DFT results

compound  space group  method  hole mass (harmonic mean over directions) [m_e]
K₃NaTe₄O₁₀  Pm  r2SCAN+D3(BJ)  2.723